According to r²SCAN+rVV10 shifted to the HSE06 gap, C5H5N2NaO4 (P-1) has an efficiency of an ideal solar cell 0.5 μm thick by direct absorption of 2.2 %. At the r²SCAN shifted to the HSE06 gap level, Rb6CrF12 (P-1) shows an efficiency of an ideal solar cell 0.5 μm thick by direct absorption of 4.4 %.